Q: What does ωB97X-V give for the gas-phase Ni(acac)2···CH3CH(CH3)OH reactant complex for protolysis to Ni(CH3CH(CH3)O)(acac) + acetylacetone (triplet; Hacac: acetylacetone (enol), acac: acetylacetonate)?
A: The Ni-O bond length (bond that breaks during the reaction) is 1.98 Å, the Ni-O Mayer bond order (bond broken by the reaction) is 0.87, the H-O bond length (bond that breaks during the reaction) is 0.97 Å, the H-O Mayer bond order (bond broken by the reaction) is 0.93, the Ni–O distance (bond formed in the reaction) is 2.14 Å and the Ni–O Mayer BO (bond made in the reaction) is 0.29.